First-principles data

Compound  Symmetry  System  Functional  Density of states within about 0.2 eV of the Fermi level [states/eV per atom]  Mean Fermi velocity [10⁵ m/s]  Energy relative to the unstrained cell [meV/atom]  Mean in-plane stress, positive in tension [GPa]
CuSc₂O  R3m  +1.5% equibiaxial strain in (0001)  r²SCAN  0.654  2.355  4.157  2.924